Compound  Case  Functional  Remark  log10(θ) at adsorption-desorption equilibrium for the intact molecule, 250 °C, reactions ignored
clean (110) surface of tungsten  HfI4 adsorbed on a full inhibitor layer of acetic acid (bound by AcOH → C2H3O2* + ½ H2; 7.4 per nm²), less one molecule per cell,, cell footprint 1.48 nm², gas pressure set to 10 Pa  transition-state theory on optB88-vdW//r2SCAN+rVV10  not checked against measurements; with estimated vibrations  -8.6